DFT results

With hybrid DFT (HSE06), we obtain for C on O's site next to Ta on Hf's site in monoclinic HfO2 in P21/c (charge +2, spin 1/2, on the O site with 3 Hf at a mean 2.08 Å, about C1 symmetry, nucleus: O with 1 Ta at 2.01 Å and 2 Hf at 2.11 to 2.20 Å, 2.6 Å from the atom with the most spin) a ¹⁷O Fermi contact term of -13.9 MHz, an A_dip(¹⁷O) (A∥ = A_iso + 2A_dip) of -8.70 MHz, a ¹⁷O NQCC of -2.06 MHz, an EFG asymmetry parameter η of 0.45, a spin density integrated over the atom's Voronoi cell of 0.057 electrons and a net s-electron spin within the atom's projector augmented-wave sphere of 0.002 electrons. Calculations on the (Al_Zr + F_O) complex in m-zirconium(IV) oxide (charge +1, spin 1/2, on the O site with 3 Zr at a mean 2.09 Å, about C1 symmetry, nucleus: O with 4 Zr at 2.15 to 2.32 Å, 2.55 Å from the atom with the most spin) with r²SCAN on HSE06 geometries (remark: a lower, rearranged state exists; in a test radical the isotropic part was over 25% off the all-electron value) yield a ¹⁷O Fermi contact term of -6.52 MHz and an A_dip(¹⁷O) (A∥ = A_iso + 2A_dip) of -4.51 MHz.